PET-OMat-S (machine-learned potential) predicts that cubic Mg4Zn3CdIn4 [P-43m, No. 215] has an E_form of 0.0 eV atom⁻¹.
PBEsol gives monoclinic mercury(II) molybdate [C2/c, No. 15] an orientationally averaged electronic relative permittivity εr,∞ of 5.491 and an isotropically averaged refractive index n(λ → ∞) of 2.343.
r²SCAN predicts that orthorhombic Al3GaP4 [Amm2, No. 38] has a V/N of 21 Å3/atom.
HSE06 gives rhombohedral In2SiS [R-3m, No. 166] an E_form of 0.0 eV atom⁻¹.
EAM (force field) gives tetragonal TiTaCu [P4/nmm, No. 129] (at 9 GPa) a V/N of 15 Å3/atom.
HSE06 gives trigonal SnGe2 [P-3m1, No. 164] (-0.5% biaxial strain in the (0001) plane) an electronic DOS in a window of about ±0.2 eV centered on the Fermi energy of 0.025 states/eV per atom, an elastic strain energy of 0.563 meV/atom and a mean biaxial stress (tension positive) of -0.699 GPa.
HSE06 predicts that tetragonal La2Ru2GeSi [P4mm, No. 99] (at 6 GPa) has a lowest Γ-point phonon frequency excluding acoustic modes (imaginary reported as negative) of 106.0 cm-1.
OFR2 predicts that tetragonal ZrAg2In4 [P4/mmm, No. 123] has a V/N of 22 Å3/atom.